α-cristobalite SiO2(101) with 4.9 single silanols per nm², band of the Si-O stretch of OH bonded to Si (mixed with the motion of the slab's own bonds; bend of OH bonded to Si; 2 modes per cell) at the reacting site before the step O-SiMe3* + GaMe3 → O-GaMe2* + SiMe4 (earlier: SiMe3(NMe2) binds at O-H and loses NMe2 as HNMe2), 1.6 nm² cell
functional: rev-vdW-DF2
average interatomic distance in the bonds that stretch: 1.638 Å